First-principles data

Crystal	Case	Functional	Result
oxygen-deficient antipolar Pbca Hf0.5Zr0.5O2 with cation fractions of 6.25% La and 6.25% Gd compensated by vacancies at 3.12% of the oxygen positions	zero stress, one Hf14Zr14La2Gd2O62 special quasirandom structure (SQS)	r2SCAN+rVV10	mean Bader charge on La atoms 2.15 e; mean Bader charge on Hf atoms 2.72 e; mean Bader charge on Zr atoms 2.68 e; mean Bader charge on Gd atoms 2.20 e; mean Bader charge on O atoms -1.36 e
La/H co-doped Hf0.5Zr0.5O2 (antipolar o-phase, Pbca, 6.25% La on cation sites, 3.12% H on anion sites)	zero stress, one Hf15Zr15La2O62H2 special quasirandom structure (SQS)	r2SCAN+rVV10	mean Bader charge on La atoms 2.12 e; mean Bader charge on Hf atoms 2.72 e; mean Bader charge on Zr atoms 2.68 e; mean Bader charge on O atoms -1.35 e; mean Bader charge on H atoms -0.63 e